Computed values

When a neutral Al-on-Au antisite in BaAuAl2Ge [I4mm] (25-atom cell, from the pure elements) is calculated with MACE-MPA-0 (machine-learned potential), the defect formation energy is 1.31 eV.
When Na_Tl× in Na2TlAs [P21/m] (32-atom simulation cell) is calculated with DFT (LDA), the calculated largest E_g near the Fermi energy is 0.222 eV and the calculated energy of the lowest unoccupied state relative to the highest occupied state is 0.222 eV.